First-principles data

At the r²SCAN level, V_{O}[0] (site 1 of 2) in trigonal Ba2LaFe3O9 [P-3m1, #164] (pure-element reservoirs, 45-atom supercell) shows a defect formation energy of 2.08 eV.
At the r²SCAN level, orthorhombic Ta2NbC3 (001) [Cmcm, #63] (4.4 Å thick film) shows a work function of 3.21 eV.